Computed values

Formula  Symmetry  Method  Result
NaCdVCl₆  P3̄1c, No. 163  r2SCAN+U+rVV10  nearest-neighbour V–Cl distance 2.40 Å; nearest-neighbour Cd–Cl distance 2.62 Å; nearest-neighbour Na–Cl distance 2.78 Å
SrCo₂Zn₃  P6/mmm, No. 191  r2SCAN  ε″ (interband, 0.5 eV) 32; ε″ (interband, 0.75 eV) 43; ε″ (interband, 1 eV) 38; ε″ (interband, 1.25 eV) 43; ε″ (interband, 1.5 eV) 31; ε″ (interband, 2 eV) 20
V₁₁Ir  Immm, No. 71  r2SCAN  3d orbital population per V atom (occupied states) 4.0; centroid of the occupied V 3d PDOS (EF = 0) -1.40 eV; 5d orbital population per Ir atom (occupied states) 7.9; centroid of the occupied Ir 5d PDOS (EF = 0) -3.92 eV
Ca₂MgCu₃  P6₃/mmc, No. 194  r2SCAN  ε″ (interband, 0.5 eV) 115; ε″ (interband, 0.75 eV) 67; ε″ (interband, 1 eV) 34; ε″ (interband, 1.25 eV) 21; ε″ (interband, 1.5 eV) 13; ε″ (interband, 2 eV) 5.3